When Cd3ZnTe4 (space group #215) is calculated with HSE06 hybrid DFT, the calculated E_g^dir is 1.71 eV. We ran r2SCAN+rVV10 on a (40-1)-oriented surface of Y6CN2 (space group #12) and found that its work function Φ is 3.14 eV.